DFT results

At the DFT (r2SCAN) level, Si substituting for Sc at the Σ3 (112)[1-10] symmetric tilt grain boundary in L12 Al3Sc (0.61 solute atoms per nm²) shows a shortest Si–Sc interatomic distance of 2.80 angstrom, a shortest Si–Al interatomic distance of 2.80 angstrom, a Si solute Bader net charge of -1.43 e and an additional expansion perpendicular to the boundary plane vs. the clean boundary of 0.00 angstrom.